DFT results

When Pd4InAl (space group Pmn21) is calculated with r2SCAN+rVV10, the shear modulus μ is 46 GPa and the Young's modulus of elasticity is 126 GPa. We ran r2SCAN+U+rVV10 on Mn23V2O50 (space group No. 12) and found that its shear modulus μ is 47 GPa and its Young's modulus of elasticity is 117 GPa. When Li6MgTe4 (space group No. 166) is calculated with r2SCAN+rVV10, the shear modulus μ is 19 GPa and the Young's modulus of elasticity is 48 GPa. When AgSc15O16(SeO3)8 (space group No. 1) is calculated with r²SCAN, the shear modulus μ is 51 GPa and the Young's modulus of elasticity is 129 GPa.